Calculated properties

Formula & System & Method & Remark & Result \\
\hline
heavily boron-doped ZnO (P63mc, 6.25% of the zinc replaced, 2.6×10²¹ dopant atoms/cm³) & periodic array of neutral dopants, at the undoped r2SCAN lattice, no spin-orbit coupling & r2SCAN & not checked against measurements & VBM energy of the doped crystal relative to the pristine VBM, after alignment at the host cores -0.064 eV; Bloch spectral weight of the VB edge 70 %; B-projected weight of the valence-band edge 0.0 %; shift of the conduction band minimum on doping, referenced to the host atomic cores -0.258 eV; unfolded spectral weight of the conduction band minimum 90 %; proportion of the CBM wavefunction residing on B 2.7 % \\
β-Ga$_{2}$O$_{3}$ (space group C2/m) doped with 1.6×10²¹ cm⁻³ Sn (4.17% substitution on the Ga sublattice) & periodic array of neutral dopants, site beside 6 O, at the undoped r2SCAN lattice, site symmetry m, no spin-orbit coupling & TASK on r²SCAN geometries & not checked against measurements & VBM energy of the doped crystal relative to the pristine VBM, after alignment at the host cores -0.065 eV; Bloch spectral weight of the VB edge 96 %; Sn-projected weight of the valence-band edge 0.1 %; shift of the conduction band minimum on doping, referenced to the host atomic cores -0.208 eV; unfolded spectral weight of the conduction band minimum 98 %; proportion of the CBM wavefunction residing on Sn 5.6 % \\
Mg-doped InAs (F-43m, 5.6×10²⁰ cm⁻³, 3.12% of In sites substituted) & periodic array of neutral dopants, at the undoped r2SCAN+rVV10 lattice, no spin-orbit coupling & HSE06 on r²SCAN geometries & not checked against measurements & VBM energy of the doped crystal relative to the pristine VBM, after alignment at the host cores 0.044 eV; Bloch spectral weight of the VB edge 99 %; Mg-projected weight of the valence-band edge 0.2 %; shift of the conduction band minimum on doping, referenced to the host atomic cores 0.098 eV; unfolded spectral weight of the conduction band minimum 98 %; proportion of the CBM wavefunction residing on Mg 0.4 % \\
β-Ga$_{2}$O$_{3}$ (space group C2/m) doped with 1.6×10²¹ cm⁻³ Ta (4.17% substitution on the Ga sublattice) & periodic array of neutral dopants, site beside 6 O, at the undoped r2SCAN lattice, no spin-orbit coupling & LAK on r²SCAN geometries & not checked against measurements & VBM energy of the doped crystal relative to the pristine VBM, after alignment at the host cores -0.078 eV; Bloch spectral weight of the VB edge 94 %; Ta-projected weight of the valence-band edge 0.0 %; exchange splitting of the valence band maximum (minority minus majority spin) 0.001 eV; shift of the conduction band minimum on doping, referenced to the host atomic cores -0.022 eV; unfolded spectral weight of the conduction band minimum 56 % \\
Sn-doped InGaZnO$_{4}$ (R3m, 6.25% of Ga sites, 7.7×10²⁰ cm⁻³) & crystal with Ga and Zn in separate layers, periodic array of neutral dopants, at the undoped r2SCAN lattice, no spin-orbit coupling & LAK on r²SCAN geometries & not checked against measurements & VBM energy of the doped crystal relative to the pristine VBM, after alignment at the host cores -0.019 eV; Bloch spectral weight of the VB edge 97 %; Sn-projected weight of the valence-band edge 0.0 %; shift of the conduction band minimum on doping, referenced to the host atomic cores -0.104 eV; unfolded spectral weight of the conduction band minimum 98 %; proportion of the CBM wavefunction residing on Sn 3.4 % \\
2H-MoSe$_{2}$ (P63/mmc) doped on the Mo site to Nb/(Nb + Mo) = 12.5% (2.0×10²¹ cm⁻³) & bulk layered crystal, periodic array of neutral dopants, at the undoped r2SCAN+rVV10 lattice, no spin-orbit coupling & HSE06 on r²SCAN+rVV10 geometries & not checked against measurements & VBM energy of the doped crystal relative to the pristine VBM, after alignment at the host cores 0.256 eV; Bloch spectral weight of the VB edge 90 %; Nb-projected weight of the valence-band edge 9.7 %; exchange splitting of the valence band maximum (minority minus majority spin) 0.162 eV; shift of the conduction band minimum on doping, referenced to the host atomic cores 0.097 eV; unfolded spectral weight of the conduction band minimum 95 % \\
Sn-doped GaAs (F-43m, 6.9×10²⁰ cm⁻³, 3.12% of Ga sites substituted) & periodic array of neutral dopants, at the undoped r2SCAN lattice, no spin-orbit coupling & TASK on r²SCAN geometries & not checked against measurements & VBM energy of the doped crystal relative to the pristine VBM, after alignment at the host cores -0.037 eV; Bloch spectral weight of the VB edge 100 %; Sn-projected weight of the valence-band edge 0.8 %; shift of the conduction band minimum on doping, referenced to the host atomic cores -0.120 eV; unfolded spectral weight of the conduction band minimum 81 %; proportion of the CBM wavefunction residing on Sn 7.4 % \\
C-doped SiGe (F-43m, 7.3×10²⁰ cm⁻³, 3.12% of Si sites substituted) & ordered alloy, periodic array of neutral dopants, at the undoped r2SCAN lattice, no spin-orbit coupling & TASK on r²SCAN geometries & not checked against measurements & VBM energy of the doped crystal relative to the pristine VBM, after alignment at the host cores -0.004 eV; Bloch spectral weight of the VB edge 97 %; C-projected weight of the valence-band edge 1.4 %; shift of the conduction band minimum on doping, referenced to the host atomic cores -0.016 eV; unfolded spectral weight of the conduction band minimum 91 %; proportion of the CBM wavefunction residing on C 3.7 % \\
Si$_{3}$Ge:Ga (P-4m2, 12.5% of Ge sites, [Ga] = 1.5×10²¹ cm⁻³) & ordered alloy, periodic array of neutral dopants, at the undoped r2SCAN lattice, no spin-orbit coupling & LAK on r²SCAN geometries & not checked against measurements & VBM energy of the doped crystal relative to the pristine VBM, after alignment at the host cores 0.203 eV; Bloch spectral weight of the VB edge 94 %; Ga-projected weight of the valence-band edge 7.6 %; shift of the conduction band minimum on doping, referenced to the host atomic cores 0.133 eV; unfolded spectral weight of the conduction band minimum 96 %; proportion of the CBM wavefunction residing on Ga 3.5 % \\
InGaZnO$_{4}$ in the R3m structure with 11.1% Mg occupancy of the Zn positions (dopant density 1.4×10²¹ cm⁻³) & crystal with Ga and Zn in separate layers, periodic array of neutral dopants, at the undoped r2SCAN lattice, no spin-orbit coupling & TASK on r²SCAN geometries & not checked against measurements & VBM energy of the doped crystal relative to the pristine VBM, after alignment at the host cores -0.066 eV; Bloch spectral weight of the VB edge 93 %; Mg-projected weight of the valence-band edge 0.1 %; shift of the conduction band minimum on doping, referenced to the host atomic cores 0.045 eV; unfolded spectral weight of the conduction band minimum 100 %; proportion of the CBM wavefunction residing on Mg 0.3 % \\
W-site-doped 2H-WS$_{2}$ (P63/mmc) with an atomic ratio V/(W + V) of 2% (3.7×10²⁰ cm⁻³) & bulk layered crystal, periodic array of neutral dopants, at the undoped r2SCAN+rVV10 lattice, no spin-orbit coupling & r²SCAN on r²SCAN+rVV10 geometries & not checked against measurements & VBM energy of the doped crystal relative to the pristine VBM, after alignment at the host cores 0.052 eV; Bloch spectral weight of the VB edge 97 %; V-projected weight of the valence-band edge 4.7 %; shift of the conduction band minimum on doping, referenced to the host atomic cores 0.021 eV; unfolded spectral weight of the conduction band minimum 99 %; proportion of the CBM wavefunction residing on V 2.0 % \\
InGaZnO$_{4}$ in the R3m structure with 25% Mg occupancy of the Zn positions (dopant density 3.1×10²¹ cm⁻³) & crystal with Ga and Zn in separate layers, periodic array of neutral dopants, at the undoped r2SCAN lattice, no spin-orbit coupling & HSE06 on r²SCAN geometries & not checked against measurements & VBM energy of the doped crystal relative to the pristine VBM, after alignment at the host cores -0.154 eV; Bloch spectral weight of the VB edge 79 %; Mg-projected weight of the valence-band edge 0.4 %; shift of the conduction band minimum on doping, referenced to the host atomic cores 0.075 eV; unfolded spectral weight of the conduction band minimum 99 %; proportion of the CBM wavefunction residing on Mg 0.9 % \\